ordered Si$_{0.5}$Ge$_{0.5}$ (space group P6$_{3}$/mmc) was studied in GFN1-xTB (tight binding), where its atomic volume equals 18.6 A^3/atom.
Within PBEsol, SrMg$_{2}$CO (space group P3m1) (biaxial ε$_{∥}$ = -0.8%, (10$\bar{1}$0) plane) is found to have an atomic volume of 15.3 A^3/atom.